r2SCAN+rVV10 run on Ru cluster with 6 atoms on Ta(110), energetically preferred 3D or upright adsorption geometry finished: shortest Ru-Ru distance in the cluster = 2.45 Å, shortest interatomic distance to Ta in the surface = 2.41 Å, total Bader charge of the cluster = -3.64 e, total Hirshfeld spin moment of the cluster = 3.9 μB, energy to detach the cluster from the support with its shape held frozen (positive if bound) = 23.69 eV
r2SCAN+rVV10 run on Ru 2-mer on monolayer hexagonal BN, most stable flat-lying geometry finished: shortest Ru-Ru distance in the cluster = 2.14 Å, shortest interatomic distance to N in the surface = 2.19 Å, total Bader charge of the cluster = 0.16 e, total Hirshfeld spin moment of the cluster = 3.9 μB, energy to detach the cluster from the support with its shape held frozen (positive if bound) = 1.17 eV
r2SCAN+rVV10 run on a 5-atom Ru cluster on Cu(111), lowest heaped or upright form (remark: its magnetic state differs between methods) finished: shortest Ru-Ru distance in the cluster = 2.39 Å, shortest interatomic distance to Cu in the surface = 2.50 Å, total Bader charge of the cluster = 0.14 e, total Hirshfeld spin moment of the cluster = 7.9 μB, energy to detach the cluster from the support with its shape held frozen (positive if bound) = 9.35 eV
r2SCAN+rVV10 run on Ru cluster of 5 atoms on the hydroxylated α-Al2O3(0001) surface, with 15.3 bridging OH per nm², energetically preferred 3D or upright adsorption geometry (remark: the program warned about an electronic state) finished: shortest Ru-Ru distance in the cluster = 2.26 Å, shortest interatomic distance to H in the surface = 2.13 Å, total Bader charge of the cluster = 0.01 e, total Hirshfeld spin moment of the cluster = 2.2 μB, energy to detach the cluster from the support with its shape held frozen (positive if bound) = 2.59 eV
r2SCAN+rVV10 run on a 5-atom Ru cluster on bare ZrN(100), lowest flat-lying form finished: shortest Ru-Ru distance in the cluster = 2.91 Å, shortest interatomic distance to N in the surface = 1.94 Å, total Bader charge of the cluster = -2.90 e, total Hirshfeld spin moment of the cluster = 0.0 μB, energy to detach the cluster from the support with its shape held frozen (positive if bound) = 20.33 eV
r2SCAN+rVV10 run on a 4-atom Ru cluster on bare MgO(100), lowest heaped or upright form finished: shortest Ru-Ru distance in the cluster = 2.42 Å, shortest interatomic distance to O in the surface = 2.10 Å, total Bader charge of the cluster = -0.40 e, total Hirshfeld spin moment of the cluster = 9.3 μB, energy to detach the cluster from the support with its shape held frozen (positive if bound) = 3.73 eV
r2SCAN+rVV10 run on 2-atom Ru nucleus on low-cristobalite SiO2(101) covered with 4.9 Si-CH3 moieties per nm², energetically preferred 3D or upright adsorption geometry (remark: may include a change of the surface itself) finished: shortest Ru-Ru distance in the cluster = 2.13 Å, shortest interatomic distance to O in the surface = 2.36 Å, total Bader charge of the cluster = 0.06 e, total Hirshfeld spin moment of the cluster = 3.9 μB, energy to detach the cluster from the support with its shape held frozen (positive if bound) = 0.79 eV
r2SCAN+rVV10 run on adsorbed ruthenium cluster of 4 atoms on clean TiN(100), most stable flat-lying geometry finished: shortest Ru-Ru distance in the cluster = 2.41 Å, shortest interatomic distance to N in the surface = 1.99 Å, total Bader charge of the cluster = -0.58 e, total Hirshfeld spin moment of the cluster = 3.6 μB, energy to detach the cluster from the support with its shape held frozen (positive if bound) = 8.45 eV